r²SCAN predicts that an O-on-N substitution (O_N) (site 2 of 2) in Mo4N3 (space group Imm2, no. 44) (x_O = 6.67%) has a DOS near E_F (about ±0.4 eV) of 0.427 states/eV per atom.
r²SCAN+rVV10 predicts that Mn substituting for Ru (site 3 of 3) in Ru5NiAl6 (space group P4/mmm) (1 in 20) has a DOS near E_F (about ±0.4 eV) of 0.556 states/eV per atom, a spin polarization ratio near the Fermi energy of -2.19 %, a cell spin magnetic moment of 3.474 μ_B and a largest on-site spin moment of 3.349 μ_B.
MGGAC predicts that Li substituting for Pd (4-fold site) in ScPd7Ga2 (space group I4/mmm) (14.3% Li) has a DOS near E_F (about ±0.4 eV) of 0.319 states/eV per atom.
GFN1-xTB (tight binding) gives neutral Si on the Ge site (Si_Ge) (next to 2 Ge and 2 Si) in CGe4Si (space group I-4m2, no. 119) (30-atom simulation cell) a DOS near E_F (about ±0.4 eV) of 0.079 states/eV per atom.